First-principles data

We ran transition-state theory on HSE06-D3(BJ)//r²SCAN+rVV10 on MoO2Cl2 adsorbed on a full inhibitor layer of acetic acid (bound by AcOH + OH* → C2H3O2* + H2O; 4.5 per nm²) on hydroxylated monoclinic ZrO2(-111), with 4.5 bridging OH per nm² (1.33 nm² cell) (remark: not checked against measurements; with estimated vibrations) and found that its activation energy of non-dissociative desorption at 400 °C (Arrhenius) is 1.93 eV, its log10(k_des/s⁻¹) for molecular desorption at 250 °C is 0.1, its log10(k_des/s⁻¹) for molecular desorption at 400 °C is 4.2 and its log10(k_des/s⁻¹) for molecular desorption at 550 °C is 6.8.
When pentakis(dimethylamido)tantalum adsorbed on amorphous HfO2 with 6.7 OH per 100 Å² of surface (supercell area of 1.19 nm²) is calculated with transition-state theory on optB88-vdW//r²SCAN+rVV10 (remark: not checked against measurements; a lower, reacted state exists; one patch of a glass that a learned potential made), the activation energy of non-dissociative desorption at 250 °C (Arrhenius) is 1.34 eV, the log10(k_des/s⁻¹) for molecular desorption at 150 °C is 4.2, the log10(k_des/s⁻¹) for molecular desorption at 250 °C is 7.3, the log10(k_des/s⁻¹) for molecular desorption at 350 °C is 9.3 and the log10(k_des/s⁻¹) for molecular desorption at 450 °C is 10.8.
When MoOCl4 adsorbed on a full inhibitor layer of pyridine (bound by pyridine → C5H4N* + ½ H2; 4.7 per nm²) on bare W(110) (1.48 nm² cell) is calculated with transition-state theory on r²SCAN+rVV10 (remark: not checked against measurements; each molecule is taken to wait as the bound ion; the adsorbed precursor is ionized, so this holds only at about one per cell; with estimated vibrations), the activation energy of non-dissociative desorption at 400 °C (Arrhenius) is 2.43 eV, the base-10 logarithm of the Arrhenius A factor for non-dissociative desorption in s⁻¹ at 400 °C is 16.6, the log10(k_des/s⁻¹) for molecular desorption at 250 °C is -6.8, the log10(k_des/s⁻¹) for molecular desorption at 400 °C is -1.6 and the log10(k_des/s⁻¹) for molecular desorption at 550 °C is 1.7.
When MoO2Cl2 adsorbed on a full inhibitor layer of aniline (bound by aniline + OH* → C6H6N* + H2O; 2.7 per nm²), less one molecule per cell, on amorphous MoO3 with 4.1 OH per nm² (a model of molybdenum's native oxide) (1.46 nm² cell) is calculated with transition-state theory on r²SCAN+rVV10 (remark: not checked against measurements; a structure isn't fully relaxed; one patch of a glass that a learned potential made; with estimated vibrations), the activation energy of non-dissociative desorption at 400 °C (Arrhenius) is 1.09 eV, the base-10 logarithm of the Arrhenius A factor for non-dissociative desorption in s⁻¹ at 400 °C is 17.3, the log10(k_des/s⁻¹) for molecular desorption at 250 °C is 6.7, the log10(k_des/s⁻¹) for molecular desorption at 400 °C is 9.1 and the log10(k_des/s⁻¹) for molecular desorption at 550 °C is 10.6.
When HfCl4 adsorbed on a full inhibitor layer of ethanol (bound by EtOH + OH* → C2H5O* + H2O; 5.4 per nm²), less one molecule per cell, on amorphous Al2O3 with 7.2 OH per 100 Å² of surface (supercell area of 1.11 nm²) is calculated with transition-state theory on optB88-vdW//r²SCAN+rVV10 (remark: not checked against measurements; one patch of a glass that a learned potential made; the slab has a lower form; with estimated vibrations), the activation energy of non-dissociative desorption at 250 °C (Arrhenius) is 1.53 eV, the log10(k_des/s⁻¹) for molecular desorption at 150 °C is -0.6, the log10(k_des/s⁻¹) for molecular desorption at 250 °C is 2.9 and the log10(k_des/s⁻¹) for molecular desorption at 350 °C is 5.3.
We ran transition-state theory on optB88-vdW//r²SCAN+rVV10 on tetrakis(dimethylamido)titanium adsorbed on clean (110) facet of Mo (supercell area of 1.12 nm²) (remark: not checked against measurements) and found that its activation energy of non-dissociative desorption at 250 °C (Arrhenius) is 3.10 eV, its log10(k_des/s⁻¹) for molecular desorption at 150 °C is -13.6, its log10(k_des/s⁻¹) for molecular desorption at 250 °C is -6.5, its log10(k_des/s⁻¹) for molecular desorption at 350 °C is -1.7 and its log10(k_des/s⁻¹) for molecular desorption at 450 °C is 1.7.
We ran transition-state theory on r²SCAN+rVV10 on triethylaluminium adsorbed on a full inhibitor layer of (dimethylamino)trimethylsilane (bound by SiMe3(NMe2) + H* → SiC3H9* + C2H7N; 0.7 per nm²) on methylated amorphous SiO2 as a model for SiOCH, with 2.8 Si–CH3 nm⁻² and 1.4 OH nm⁻² (supercell area of 1.45 nm²) (remark: not checked against measurements; one patch of a glass that a learned potential made; the slab may have a lower form; with estimated vibrations) and found that its activation energy of non-dissociative desorption at 250 °C (Arrhenius) is 0.78 eV, its base-10 logarithm of the Arrhenius A factor for non-dissociative desorption in s⁻¹ at 250 °C is 19.5, its log10(k_des/s⁻¹) for molecular desorption at 150 °C is 10.2 and its log10(k_des/s⁻¹) for molecular desorption at 250 °C is 12.0.
When H2 adsorbed on amorphous Si3N4 with 4.3 NH2 and 4.3 NH per nm², carrying the product of Mo(CO)6 → Mo(CO)5* + CO (1.16 nm² cell) is calculated with transition-state theory on HSE06-D3(BJ)//r²SCAN+rVV10 (remark: not checked against measurements; one patch of a glass that a learned potential made; the slab has a lower form), the activation energy of non-dissociative desorption at 250 °C (Arrhenius) is 0.03 eV, the log10(k_des/s⁻¹) for molecular desorption at 150 °C is 12.5, the log10(k_des/s⁻¹) for molecular desorption at 250 °C is 12.5, the log10(k_des/s⁻¹) for molecular desorption at 350 °C is 12.6 and the log10(k_des/s⁻¹) for molecular desorption at 450 °C is 12.6.
When MoO2Cl2 adsorbed on a full inhibitor layer of bis(dimethylamino)dimethylsilane (bound by SiMe2(NMe2)2 → SiC4H12N* + C2H6N*; 1.1 per nm²) on pristine TiN(100) (supercell area of 1.78 nm²) is calculated with transition-state theory on rev-vdW-DF2//r²SCAN+rVV10 (remark: not checked against measurements; with estimated vibrations), the activation energy of non-dissociative desorption at 400 °C (Arrhenius) is 3.32 eV, the log10(k_des/s⁻¹) for molecular desorption at 250 °C is -12.9, the log10(k_des/s⁻¹) for molecular desorption at 400 °C is -5.8 and the log10(k_des/s⁻¹) for molecular desorption at 550 °C is -1.2.
When tetrakis(dimethylamido)hafnium adsorbed on a full inhibitor layer of 1,2,4-triazole (bound by triazole → C2H2N3* + ½ H2; 5.4 per nm²), less one molecule per cell, on bare Cu(111) (1.48 nm² cell) is calculated with transition-state theory on rev-vdW-DF2//r²SCAN+rVV10 (remark: not checked against measurements; a better pose may have been missed; the inhibitors move aside, over an unknown barrier; with estimated vibrations), the activation energy of non-dissociative desorption at 250 °C (Arrhenius) is 1.13 eV, the log10(k_des/s⁻¹) for molecular desorption at 150 °C is 8.8 and the log10(k_des/s⁻¹) for molecular desorption at 250 °C is 11.4.
We ran transition-state theory on optB88-vdW//r²SCAN+rVV10 on bis(cyclopentadienyl)cobalt adsorbed on clean (0001) facet of Co (supercell area of 0.84 nm²) (remark: not checked against measurements; crowded by its periodic images; the adsorbed molecule has a nearly broken bond) and found that its activation energy of non-dissociative desorption at 250 °C (Arrhenius) is 1.42 eV, its log10(k_des/s⁻¹) for molecular desorption at 150 °C is 1.3, its log10(k_des/s⁻¹) for molecular desorption at 250 °C is 4.5, its log10(k_des/s⁻¹) for molecular desorption at 350 °C is 6.7 and its log10(k_des/s⁻¹) for molecular desorption at 450 °C is 8.3.
We ran transition-state theory on rev-vdW-DF2//r²SCAN+rVV10 on tricarbonyl(1,3-cyclohexadiene)ruthenium adsorbed on a full inhibitor layer of acetylacetone (enol) (bound by Hacac → C5H7O2* + ½ H2; 2.5 per nm²) on bare Ru(0001) (1.57 nm² cell) (remark: not checked against measurements; with estimated vibrations) and found that its activation energy of non-dissociative desorption at 250 °C (Arrhenius) is 0.56 eV, its log10(k_des/s⁻¹) for molecular desorption at 150 °C is 11.4 and its log10(k_des/s⁻¹) for molecular desorption at 250 °C is 12.7.